DFT results

DFT (PBE) run on MoIrO5 (Amm2), neutral vacancy on the O sublattice (next to 1 Ir and 1 Mo), biaxially strained by +1.2% in the (001) plane (ordered-cell indices), supercell of 28 atoms, chemical potentials of the pure elements (remark: doubtful: it includes the strain energy of another functional's geometry) finished: E_form = 3.19 eV
revTPSS run on FeSi-type RuSi (P213), neutral interstitial F atom, silicon-rich, 32 atoms/cell (remark: doubtful: it includes the strain energy of another functional's geometry) finished: E_form = 2.28 eV
PET-OMat-S+D3(BJ) (machine-learned potential) run on InB5Al2N8 (I-4m2), neutral Al-on-B antisite (4-fold site), 32-atom cell, from the pure elements finished: E_form = -1.36 eV
DFT (PBE) run on GeSi2N4 (Cc), neutral Si-on-Ge antisite, relative to the pure elements, supercell of 28 atoms (remark: doubtful: it includes the strain energy of another functional's geometry) finished: E_form = -2.87 eV
WC run on ZnMg3O4 (Pm), neutral vacancy on the O sublattice (site 2 of 4), relative to the pure elements, supercell of 32 atoms (remark: doubtful: it includes the strain energy of another functional's geometry) finished: E_form = 5.34 eV
DFT (PBE) run on rutile GeO2 (P42/mnm), neutral O vacancy, 24-atom cell, O-rich finished: E_form = 4.32 eV
PBE+D3(BJ) run on SnGeSe4 (P2/m), neutral Se-on-Ge antisite, +1.5% biaxial strain in the (100) plane (hexagonal {0001}), 24-atom supercell, referenced to the pure elements finished: E_form = 0.71 eV
r2SCAN meta-GGA run on GeSiC2 (R3m), neutral C self-interstitial, relative to the pure elements, supercell of 28 atoms (remark: doubtful: it includes the strain energy of another functional's geometry) finished: E_form = 5.78 eV
DFT-LDA run on Mo2W2TaN5 (P3m1), neutral vacancy on the W sublattice (site 1 of 2), relative to the pure elements, supercell of 40 atoms (remark: doubtful: it includes the strain energy of another functional's geometry) finished: E_form = -0.40 eV
PBE+rVV10L run on SnSiC2 (P63mc), neutral Si-on-Sn antisite, relative to the pure elements, supercell of 32 atoms (remark: doubtful: it includes the strain energy of another functional's geometry) finished: E_form = -2.15 eV
DFT (PBE) run on NbKO3 (Pm), neutral interstitial H atom, relative to the pure elements, supercell of 30 atoms (remark: doubtful: it includes the strain energy of another functional's geometry) finished: E_form = 0.71 eV
BLYP run on GaIn5N6 (P3m1), neutral interstitial H atom, relative to the pure elements, supercell of 36 atoms (remark: doubtful: it includes the strain energy of another functional's geometry) finished: E_form = 0.62 eV
DFT (PBE) run on Al3BN4 (P-42m), neutral Al self-interstitial, (001) biaxial strain ε = +2.4%, 32-atom cell, relative to the pure elements (remark: doubtful: it includes the strain energy of another functional's geometry) finished: E_form = 5.11 eV
DFT (PBEsol) run on Ga2AlAs3 (Cm), neutral As vacancy (next to 1 Al and 3 Ga), 30-atom cell, from the pure elements (remark: doubtful) finished: E_form = 3.30 eV
r2SCAN meta-GGA run on MoNiP2 (P63/mmc), neutral Mo-on-P antisite, relative to the pure elements, supercell of 32 atoms finished: E_form = 3.89 eV
r2SCAN+D3(BJ)-ATM run on Ti2SnBa3O9 (Cmm2), neutral vacancy on the Ba sublattice (site 2 of 2), relative to the pure elements, supercell of 30 atoms (remark: doubtful) finished: E_form = 10.11 eV